Computed values

With PBEsol on HSE06 geometries, we obtain for As on N's site next to Mg on Ga's site in wurtzite GaN (P63mc) (charge 0, spin 1/2, about C3v symmetry, nucleus: Ga with 4 N at 1.94 to 1.95 Å, 4.64 Å from the atom with the most spin, mean of 6 alike) an e²qQ/h for ⁶⁹Ga of 2.45 MHz and an integrated spin magnetization in the atom's Voronoi volume of 0.002 electrons.
Calculations on a zirconium–oxygen defect pair (Zr_Ga–O_i) in monoclinic gallia (charge 0, spin 1/2, on the Ga site with 6 O at a mean 2.00 Å, about C1 symmetry, nucleus: Ga with 6 O at 1.86 to 2.18 Å, 3.35 Å from the atom with the most spin) with DD-PBE0 on HSE06 geometries (remark: this charge is never the stable one) yield an e²qQ/h for ⁶⁹Ga of -25.4 MHz and an integrated spin magnetization in the atom's Voronoi volume of -0.002 electrons.